Computed values

Calculations on a surface Cu atom (bonded to 9 Cu, and to P of the adsorbate; 0.1 Å above the adsorbate-free surface's top heavy atom) beside intact adsorbed PCl3 on pristine copper (111) substrate (surface coverage 1.14 nm⁻²) with r2SCAN+rVV10 (remark: at best metastable, as a reacted form is lower) yield a length of the shortest copper–copper bond of 2.52 Å, an upper end of the Cu–Cu bond-length range of 2.54 Å and a substrate–adsorbate bond distance d(Cu–P) of 2.18 Å.